DFT results

* SOCl₂ on beta-Si₃N₄ (0001) having 6.0 NH₂/nm² plus 6.0 NH/nm², coverage 0.67 per nm², intact: r2SCAN+rVV10 shortest nonbonded distance from S of the adsorbed species to N of the substrate surface 2.91 Å, largest S-Cl bond length change upon adsorption 0.054 Å, largest S-O bond length change upon adsorption 0.003 Å
* monoanion [As(C₄H₃O₆)(OH)₃]⁻ in water solution, octahedral, singlet, ligand bound by 2 alcohol O and 1 carboxyl O, protonated at carboxyl O; ligand, in any protonation state: L-tartrate: ωB97M-V/SMD//B3LYP-D4 with 12 explicit outer waters summed IAO partial charge of the outer waters -0.16 e
* amorphous indium gallium oxide with an atomic In:Ga ratio of 2:1, In atom (bonded to 6 O; to 7 O without the defect; 2.67 Å from the defect) at interstitial H (charge +1; as a hydroxyl; nearest metals Ga at 2.3 Å, Ga at 2.5 Å, In at 2.7 Å, In at 3.1 Å and In at 3.3 Å): LAK on r2SCAN geometries (remark: such values missed their lab check, which had only other elements; a learned potential made the glass; includes a lasting rearrangement of the glass) C_Q(¹¹⁵In) -200 MHz
* reaction RuOF4(g) + 2 N2H4(g) → Ru(s) + NHNH(g) + N2(g) + H2O(g) + 4 HF(g): RPBE//rev-vdW-DF2 (remark: this method missed its lab check, putting depositions too far uphill) electronic reaction energy ΔEr -3.75 eV, Gibbs free energy of reaction at 200 °C and 1 bar partial pressure of each gas -6.74 eV, Gibbs free energy of reaction at 300 °C and 1 bar partial pressure of each gas -7.29 eV, Gibbs free energy of reaction at 400 °C and 1 bar partial pressure of each gas -7.84 eV
* amorphous HfO₂ surface with an OH density of 6.7 nm⁻², reaction O-H* + HfCl4 → O-HfCl3* + HCl at a full inhibitor layer of (dimethylamino)trimethylsilane (bound by SiMe3(NMe2) + H* → SiC3H9* + C2H7N; 2.5 per nm²), 1.19 nm² cell, gas at 10 Pa: transition-state theory on HSE06-D3(BJ)//r2SCAN+rVV10 (remark: not checked against measurements; one patch of a glass that a learned potential made; with estimated vibrations) Arrhenius activation energy of the reaction from the adsorbed state at 250 °C 1.02 eV, log10 of the rate constant from the adsorbed state in s⁻¹ at 250 °C 3.3, log10(k_rev/s⁻¹) at 250 °C 8.1, log10 of the fraction of impinging molecules that react at 250 °C -1.2
* bare α-Al2O3(0001), ordered monolayer of the amine C12H27N (R-NH2 → RNH2*, R = dodecyl), 3.41 molecules per nm², 2 per cell: optB88-vdW on rev-vdW-DF2 geometries (remark: not checked against measurements) reaction energy per molecule relative to the uncoated surface and gas-phase molecules (negative = favorable) -3.11 eV
* AlH(CH₃)Cl* → AlHCl* + CH₃* on Al-terminated γ-TiAl(110): rev-vdW-DF2 (remark: this method puts whole depositions too far uphill) reaction energy E_rxn, non-interacting separate adsorbates 0.41 eV
* Sr₃Hf₂O₇ (Ruddlesden-Popper), stress-free, space group Cmc21, the ideal Ruddlesden-Popper cell's axes a ≤ b, single domain at 0 K and fixed strain: DFT (LDA) (remark: not checked against measurements) smallest principal component of the static permittivity tensor 17.0, second-largest principal static dielectric constant 23.0, static dielectric constant κ along the highest-permittivity principal axis 29.7
* full-Heusler Pd₂LiGe, r2SCAN structure: r2SCAN + spin-orbit coupling + Boltzmann transport with a constant mean free path (remark: not checked against measurements; the lattice has imaginary phonons at 295 K in one or more functionals) orbital MR (B ⊥ I, Bλ = 100 T nm, three-axis average) 0.49 %, orbital MR (B ⊥ I, Bλ = 1000 T nm, three-axis average) 18 %, longitudinal Lorentz-force magnetoresistance Δρ/ρ0 (three-axis mean, B × mean free path = 100 T nm) 0.099 %, longitudinal Lorentz-force magnetoresistance Δρ/ρ0 (three-axis mean, B × mean free path = 1000 T nm) 3.8 %
* Si–Ge bond oxidation by peracetic acid in water (SiH₂(OH)–Ge(GeH₃)₃ cluster model of SiGe), 3 further explicit waters, etchant at 1 mol/L, multistep oxidation: LC-ωPBE-D3(BJ)/SMD//B3LYP-D4 (remark: this method missed its lab check; in ωB97M-V/SMD it lies below a neighboring minimum, so is no barrier from that side) relative Gibbs energy of TS1 (Si-O bond forming and H transfer, 25 °C, separated reactants taken as zero) 61.4 kJ mol⁻¹, free energy of the second transition state (2 hydrogen transfers) with respect to the isolated reactants at 25 °C 55.4 kJ mol⁻¹
* diamond cubic Si (Fd-3m), Ag on Si's site, net spin 2 μB at charge +1 and 1 μB at charge 0: hybrid DFT (HSE06) (remark: the spin is unsure; such values missed their lab check) PL band width W(0 K) for electron capture by the +1 state 0.09 eV
* step with initial state CH* and final state C* + H* on Rh (211): rev-vdW-DF2 (remark: this method missed its lab check) forward activation barrier from the adsorbed reactant 0.72 eV
* gaseous SnF2(OH), name: difluoro(hydroxo)tin: ωB97M-V//ωB97X-D3(BJ) tin 5s content of the orbital vacated by vertical electron removal 38 %, tin 5p content of the orbital vacated by vertical electron removal 21 %, fluorine 2p content of the orbital vacated by vertical electron removal 19 %, oxygen 2p content of the orbital vacated by vertical electron removal 17 %, weight of the vertical-ionisation hole orbital outside the span of the occupied free-atom shells 5 %, root-mean-square (RMS) radius of the orbital from which the electron is removed in vertical ionization 1.7 Å
* interstitial H in a-InGaZnO₄ at a reduced density of 5.53 g/cm³, mean over samples, Fermi level at the conduction band minimum, against ½H2: HISS (remark: a learned potential made the glass; the activation energy is too high, to judge by measurements) formation plus migration energy for long-range diffusion, from the lowest-energy site, charge state +1 0.77 eV
* elementary step CCCHCHCC* + O* → CCCHCCC* + OH* on Mo(321): rev-vdW-DF2 (remark: a much lower path may exist) C-H separation at the saddle point for the dissociating bond 1.45 Å, H-O bond length in the transition state (forming bond) 1.22 Å, magnitude of the TS imaginary frequency with the slab atoms held fixed 1398 cm-1, q_ads(TS), net Bader charge -3.87 e, ZPE correction to Ea,fwd -0.17 eV
* amorphous gallium zinc oxide with an atomic Ga:Zn ratio of 2:1, O atom (bonded to 2 Ga and 1 Zn; 3.20 Å from the defect) at an O vacancy holding two H (charge +2; as one H on metal and a hydroxyl; the missing O was bonded to 3 Ga; nearest metals Ga at 1.6 Å, Ga at 2.0 Å, Ga at 2.3 Å, Zn at 3.1 Å and Ga at 3.2 Å): DFT (r2SCAN) (remark: such values missed their lab check; a learned potential made the glass) electric quadrupole coupling constant C_Q of the O-17 nucleus 6.17 MHz, quadrupolar asymmetry 0.64
* initially bare Cu(110), after adsorbing 11.2 Br per nm², removal of one surface atom as Cu(g), 0.72 nm² cell: RPBE//r2SCAN+rVV10 (remark: not checked against measurements; a rebuilt layer, which a real surface needn't reach; an upper bound) lowest-energy removal cost among the sites examined, any ligands taken off the surface 3.01 eV
* gas-phase reaction ZrCl(OH)3 → Zr(OH)3 + Cl: a collision-limit estimate on ωB97M-V//PBE0-D3(BJ) (remark: not checked against measurements) maximum possible log10 k∞ at 200 °C, k∞ in s⁻¹ -38.8, maximum possible log10 k∞ at 300 °C, k∞ in s⁻¹ -29.3, maximum possible log10 k∞ at 400 °C, k∞ in s⁻¹ -22.6
* near-interfacial O_i defect in an a-HfO₂/a-In₃GaZn₂O₈ stack, 5.8 Å into the amorphous In3GaZn2O8 from interface 2, bonded to 1 O at charge +2, bonded to 1 Ga + 2 In + 1 Zn at charge -2: HISS (remark: one site in one model; shallow levels aren't counted; includes a wider rearrangement of the stack; the defect moves or rebonds away from this site) stable charge state q at EF = EV (amorphous In₃GaZn₂O₈) 2 e, equilibrium charge state at EF = EC in a-In₃GaZn₂O₈ -2 e
* homolytic Sn–allyl bond cleavage in gas-phase Sn(allyl): r2SCAN-D4//ωB97X-D3(BJ) (remark: not checked against measurements; an atom's spin-orbit lowering may be too small) bond cleavage energy at 0 K 2.00 eV
* SiO₂(101) (α-cristobalite, single SiOH: 4.9 nm⁻²), Cl atom (in Cl4W; bonded to W; Cl-W 2.25 Å; one of 2 alike) of the adsorbed product of the step O-H* + WCl5 → O-WCl4* + HCl, coverage 0.61 per nm²: r2SCAN ΔSCF on r2SCAN+rVV10 geometries (remark: not checked against measurements; the product may have lower forms; less sure, as electrons probably drifted into a level that the hole pulls down) Cl 2p3/2 BE shift (reference: Cl attached to H in HCl vapor) -1.76 eV, final-state contribution to the Cl 2p3/2 core-level shift relative to Cl bonded to H in gas-phase HCl -2.43 eV
* amorphous indium zinc oxide with an atomic In:Zn ratio of 5:1, In atom (bonded to 6 O at 2.09 to 2.34 Å), defect-free, quenched sample 1: DFT (r2SCAN) (remark: such values missed their lab check, which had only other elements; a learned potential made the glass) C_Q(¹¹⁵In) -158 MHz, quadrupolar asymmetry 0.32
* ZrCp(NMe2)3 adsorbed on 4H-SiC(0001), with one OH on each top Si atom, coverage 1.02 per nm², intact: HSE06-D3//r2SCAN+rVV10 (remark: not checked against measurements; an idealized termination) adsorbate binding energy Eb (more negative = stronger binding) -0.82 eV
* an isolated pair of neutral Co and Ir atoms, lowest electronic state found, relative to the separate atoms: scalar-relativistic MP2 (remark: not checked against measurements; lacks spin-orbit coupling, which matters here; less sure, as one determinant describes the pair poorly; far from CCSD(T), as second order isn't enough) potential energy of interaction with the atoms 1.5 Å apart 6.692 eV, potential energy of interaction with the atoms 1.6 Å apart 2.427 eV